First-principles data

CaNi₄CuSi₃ in Cmcm | DFT (r2SCAN) | mean atomic volume: 13.8 A^3/atom